c-In₂O₃, Mn_{In}, charge 0, spin 2, on the In site with 6 O at a mean 2.19 Å, about C2 symmetry, nucleus: Mn with 6 O at 1.93 to 2.30 Å, part of the defect and with the most spin; DD-PBE0 on HSE06 geometries (remark: not checked against measurements); e²Qq/h (⁵⁵Mn): 20.2 MHz
amorphous Al₂O₃ with 7.2 OH/nm², reaction InMe3 → InC2H6* + CH3* (InMe3 = trimethylindium), 1.11 nm² supercell; rev-vdW-DF2//r²SCAN+rVV10 (remark: r2SCAN+rVV10 missed its lab check on barriers; one patch of a glass that a learned potential made; the slab has a lower form); ETS − E(separated reactants): -0.71 eV
orthorhombic HfO₂ (space group Pca2₁), Coᵢ, each chemical potential set to the energy per atom of the pure element; rev-vdW-DF2 with HSE06 band edges (remark: a lower state may be missing; not checked against measurements); energy of defect formation with the Fermi level at the gap centre: 3.68 eV; preferred defect charge q with the electron chemical potential at mid-gap: 1 e
Pbcn ZrO₂ (111) slab in vacuum (2 cation layers), Miller indices referred to a 5.0 × 5.6 × 5.2 Å cell, clean surface; r²SCAN+rVV10 (remark: not checked against measurements; the Pbcn crystal isn't quite a minimum; it may have no barrier to the lower form; only metastable; the k-mesh can miss a band edge); two-surface average ionization energy (IE): 7.10 eV; electron affinity referenced to the mean vacuum level of the two surfaces: 2.66 eV; theoretical energy gap (counting any surface states): 4.44 eV
pristine Ru(0001), S atom (in F3S; bonded to 3 F, and to 2 Ru of the surface) of reacted SF4 (split into F3S (on Ru) and F (on Ru)), surface coverage 0.99 nm⁻²; r²SCAN ΔSCF on r²SCAN+rVV10 geometries (remark: its lab check passed, but had no case like this; other products may be lower); EB(S 2p3/2) (EF = 0, calibrated to one experimental line): 166.02 eV
pristine surface of amorphous InGaZnO₄, N atom (bonded to 2 C and Hf, and to Zn of the surface) of intact adsorbed HfCp(NMe2)3, surface coverage 0.86 nm⁻²; HSE06 ΔSCF on r²SCAN+rVV10 geometries (remark: not checked against measurements; one small patch, and a learned potential made the glass); N 1s core-level shift relative to N bonded to 2 C and one Hf in gas-phase CpHf(NMe2)3: 1.39 eV
one tantalum atom on an unsupported, defect-free monolayer of 1T-TiS₂; RPBE on r²SCAN+rVV10 geometries (remark: not checked against measurements; a trap on the path costs more to leave); energy barrier for passing through the monolayer from the landing site: 0.74 eV
In-Ga-O in the amorphous phase (In:Ga at. ratio 1:1), O atom (bonded to 1 In and 2 Ga; 3.33 Å from the defect) at an O vacancy (charge 0; the missing O was bonded to 1 In and 2 Ga; nearest metals Ga at 1.7 Å, Ga at 1.7 Å, In at 2.5 Å, In at 2.9 Å and Ga at 3.2 Å); HSE06 on r²SCAN geometries (remark: such values missed their lab check; a learned potential made the glass); C_Q(¹⁷O): 3.83 MHz
wurtzite GaN with Zn on 12.5% of the cation sites and compensating vacancies on 4.17% of the N sites, zero pressure, one Ga₄₂Zn₆N₄₆ SQS; HSE06 (remark: not checked against measurements); kt2 (electromechanical coupling): 1.9 %
methylated amorphous SiO2 (a model of SiOCH), with 2.8 Si-CH3 and 1.4 OH per nm², reaction [C4H12NSi]* + Ru(dmbd)(CO)3 → [C4H12NSi]Ru(dmbd)(CO)2* + CO (Ru(dmbd)(CO)3 = tricarbonyl(2,3-dimethylbutadiene)ruthenium) at a full inhibitor layer of bis(dimethylamino)dimethylsilane (bound by SiMe2(NMe2)2 + H* → SiC4H12N* + C2H7N; 0.7 per nm²), 1.45 nm² cell; r²SCAN+rVV10 (remark: not checked against measurements; one patch of a glass that a learned potential made; the slab may have a lower form); reaction energy from the separated reactants to the adsorbed products: 0.68 eV; ΔE_rxn (separated reactants → separated products): 0.89 eV
gas-phase reaction [AlH2(NEtMe)]2 → 2 AlH2(NEtMe); ωB97M-V//PBE0-D3(BJ) (remark: not checked against measurements); heat of dissociation at 298 K: 233.2 kJ mol⁻¹; ΔG_rxn at 298 K and 1 bar: 168 kJ mol⁻¹; ΔG_rxn at 500 K and 1 bar: 123 kJ mol⁻¹; ΔG_rxn at 700 K and 1 bar: 79 kJ mol⁻¹
InP (F-43m) with Si on 3.12% of the In sites (6.1×10²⁰ cm⁻³), periodic array of neutral dopants, at the undoped r2SCAN+rVV10 lattice, no spin-orbit coupling; LAK on r²SCAN geometries (remark: the same calculation in HSE06 missed its lab check; the sampled k-points may miss some valleys); increase in the optical gap ΔEg,opt (undoped host, equal electron density in jellium): 0.883 eV; optical mass of the pristine host at the same free-electron density with compensating jellium: 0.292 m_0; Drude plasma frequency of the pristine host with the same electron concentration and a uniform compensating background: 1.70 eV
anatase TiO2 with 2 Al for Ti and 2 F for O in 8 formula units, lowest arrangement found, stress-free, space group P2221, the ideal anatase cell's axes a ≤ b, single domain at 0 K and fixed strain; PBEsol (remark: the same calculation in r2SCAN+rVV10 missed its lab check); smallest principal static dielectric constant εs,min: 15.0; intermediate principal static dielectric constant: 39.4; largest eigenvalue of the static dielectric tensor: 41.3
In-Zn-O in the amorphous phase (In:Zn at. ratio 1:5), Zn atom (bonded to 4 O; 3.99 Å from the defect) at interstitial H (charge +1; as a hydroxyl; nearest metals Zn at 2.4 Å, Zn at 2.4 Å, Zn at 2.4 Å, Zn at 2.5 Å and Zn at 2.5 Å); r2SCAN (remark: such values missed their lab check; a learned potential made the glass); ⁶⁷Zn C_Q: -16.3 MHz; ηQ: 0.41
β-Si3N4 (space group P63/m), interstitial Ta; r²SCAN with HSE06 band edges (remark: a lower state may be missing; spin-orbit coupling matters here, and is left out; less sure for a partly filled d or f shell; the host's gap may be too narrow); (+2/+1) CTL above the VBM: 3.13 eV; (+2/+1) CTL below the CBM: 2.64 eV; (+1/0) CTL above the VBM: 3.70 eV; (+1/0) CTL below the CBM: 2.07 eV; (0/−1) CTL above the VBM: 5.19 eV; (0/−1) CTL below the CBM: 0.58 eV
SiH₂N(CH₃)₂* on Si-terminated t-MoSi₂(112); rev-vdW-DF2; net atoms-in-molecules (AIM) charge of the adsorbate: -0.34 e; ΔΦ_ads at an area of 1.24 nm² per adsorbate: -0.70 eV; highest adsorbate normal-mode frequency (harmonic approximation): 3032 1/cm
amorphous phase of In-Ga-Zn-O with 5:1:6 cation stoichiometry, O atom (bonded to 3 In and 1 Ga at 1.87 to 2.61 Å), sample 1, generated by quenching, no defect introduced; LAK on r²SCAN geometries (remark: such values missed their lab check; a learned potential made the glass); C_Q(¹⁷O): 3.12 MHz
the reaction AlHI2* → AlI2* + H* on Cu(111); harmonic transition-state theory on RPBE//rev-vdW-DF2; log10 of the forward rate constant in s⁻¹ at 200 °C: 13.0; log10 of the forward rate constant in s⁻¹ at 300 °C: 13.1; log10 of the forward rate constant in s⁻¹ at 400 °C: 13.1; log10 of the site-normalized backward rate constant in s⁻¹ at unit coverages, 300 °C: 11.7; log10 of the reactive sticking probability at 300 °C: 0.0
S-segregated Rh(111)/Ti(0001) coincidence interface, most favorable interstitial site, one solute per 1.00 nm² of interface, 16:13 coincidence of surface cells, twist angle 13.9°, in-plane strains of 1.6% and 1.6% in Ti; r2SCAN (remark: not checked against measurements; an idealized interface, with no sites tried inside the Ti; a lower, rearranged form isn't counted); energy of the segregated solute minus that of the solute on a substitutional site in bulk Rh: -1.17 eV
shorted capacitor of wurtzite Al0.67Sc0.33N (0001) on Ti-ended TiN(111) and under Ru(0001), 8 cation planes thick, ordered alloy with zigzag chains of the rarer cation, rock-salt TiN and hcp Ru strained to fit the film, abrupt single-domain model, at the bottom electrode; TASK on r²SCAN+rVV10 geometries (remark: the same calculation in r2SCAN+rVV10 missed its lab check; the bottom electrode is strained by up to 5.6%; includes any change in the interface's bonding); n-type SBH difference between polarization states (away from minus toward the electrode): -1.16 eV
isolated I⁰–Cs⁰ atom pair, lowest electronic state found, head-on collision, vs. center-of-mass energy; scalar-relativistic r²SCAN (remark: not checked against measurements); r_min(E = 1 eV): 2.366 Å; r_min(E = 3 eV): 2.261 Å; r_min(E = 10 eV): 2.035 Å; r_min(E = 30 eV): 1.727 Å; r_min(E = 100 eV): 1.354 Å; r_min(E = 300 eV): 1.039 Å
polar orthorhombic (Pca2_1) Hf₀.₅Zr₀.₅O₂, Al on 6.25% of cation sites, compensating O vacancies on 1.56% of O sites, uncompensated O vacancies on 1.56% of O sites, stress-free, one Hf₁₅Zr₁₅Al₂O₆₂ SQS, monodomain, 1 = long axis, 3 = polarization direction with fluorite as the nonpolar reference; PBEsol (remark: not checked against measurements); piezoelectric stress constant e33: -1.44 C/m2; piezoelectric stress constant e31: -1.66 C/m2; piezoelectric stress constant e32: -1.40 C/m2; piezoelectric stress constant e15: -0.43 C/m2; piezoelectric stress constant e24: 0.87 C/m2
vapor-phase conversion of AlH(CH₃)₂ and SiH₂Cl₂ into AlH(CH₃)Cl and SiH₂ClCH₃ by exchange of ligands; transition-state theory with Eckart tunneling on PW6B95-D3(BJ)//ωB97X-D3(BJ) (remark: not checked against measurements); base-10 logarithm of the limiting high-pressure rate constant k∞ in cm³ molecule⁻¹ s⁻¹ at 100 °C: -23.7; base-10 logarithm of the limiting high-pressure rate constant k∞ in cm³ molecule⁻¹ s⁻¹ at 200 °C: -21.9; base-10 logarithm of the limiting high-pressure rate constant k∞ in cm³ molecule⁻¹ s⁻¹ at 300 °C: -20.7; base-10 logarithm of the limiting high-pressure rate constant k∞ in cm³ molecule⁻¹ s⁻¹ at 400 °C: -19.8
hexagonal Ti₂AlC (space group P6₃/mmc), Si diffusing by the vacancy mechanism, on the Al sublattice, in a pair with one Al vacancy; r2SCAN (remark: not checked against measurements; activation energies built on it missed their lab check); in-plane migration barrier, (001) plane: 0.93 eV; highest transition-state energy among the impurity hops, referenced to the ground-state impurity–vacancy complex: 0.70 eV
bare W(110), surface W atom (bonded to 10 W, and to 2 C of the adsorbate; 0.1 Å below the adsorbate-free surface's top heavy atom) beside intact adsorbed Mo(CO)6, coverage 0.88 per nm²; r²SCAN ΔSCF on r²SCAN+rVV10 geometries (remark: its lab check passed, but had no case like this; at best metastable, as a reacted form is lower); EB(W 4f7/2) (EF = 0, calibrated to one experimental line): 30.96 eV; W 4f7/2 BE shift from the substrate signal: -0.43 eV; initial-state contribution to the W 4f7/2 core-level shift relative to the substrate peak: -0.37 eV; final-state (screening) contribution to the W 4f7/2 binding energy shift from the substrate line: -0.06 eV
gaseous Co(PF3)3, name: tris(trifluorophosphine)cobalt; PBE0-D3(BJ)//ωB97X-D3(BJ) (remark: not checked against measurements; the double hybrid and the other functionals disagree); E(neutral) − E(anion) with both at the neutral equilibrium geometry: 1.41 eV; EA_ad: 2.16 eV; VDE of the anion: 3.27 eV
gadolinium-doped wurtzite GaN (16.7% of cation sites), (0001) film, -1% biaxial strain, one Ga₄₀Gd₈N₄₈ SQS; PBEsol (remark: not checked against measurements); a: 3.260 Å; lattice parameter c: 5.312 Å
the gas-phase protolysis Ir(acac)(CO)2 + N2H4 → Ir(NH2NH)(CO)2 + Hacac, Hacac: acetylacetone (enol), acac: acetylacetonate; ωB97M-V//ωB97X-D3(BJ) (remark: this method missed its lab check on activation energies); ΔH‡ (298 K, singlet path, vs. separated reactants): 84.7 kJ mol⁻¹
reaction H₂O + Sc(OH)₂(NHSc(OH)₂(H₂O))(H₂O) → Sc(OH)₂(NH₂)(H₂O) + Sc(OH)₃(H₂O) in water, 1 M undissociated species in pure water, implicit solvent only; ωB97M-V/C-PCM//B3LYP-D4 (remark: checked against only a few measurements); ΔG at 25 °C: -45.6 kJ mol⁻¹
an isolated pair of neutral P and Hf atoms, lowest electronic state found, head-on collision, by centre-of-mass energy; scalar-relativistic PBE0 (remark: not checked against measurements); r_min(E = 1000 eV): 0.567 Å; r_min(E = 3000 eV): 0.3983 Å
ethylenediamine-promoted Ge–Si bond hydrolysis of the SiGe cluster model Ge(SiH₃)(OH)₂-SiH₃ in water, with 3 extra explicit water molecules and 1 M etchant, via an associative route; B3LYP-D4/C-PCM (remark: this method missed its lab check; ωB97M-V's barriers for Ge and SiGe are far above those from measured etch rates); ΔG at 25 °C from the lower to the upper of the two points defining the ωB97M-V barrier: 103.2 kJ mol⁻¹
Ga-Zn-O in the amorphous phase (Ga:Zn at. ratio 1:5), O atom (bonded to 4 Zn; 2.84 Å from the defect) at interstitial H (charge +1; as a hydroxyl; nearest metals Zn at 2.3 Å, Zn at 2.4 Å, Zn at 2.5 Å, Zn at 2.7 Å and Zn at 3.0 Å); HSE06 on r²SCAN geometries (remark: such values missed their lab check; a learned potential made the glass); C_Q(¹⁷O): -2.52 MHz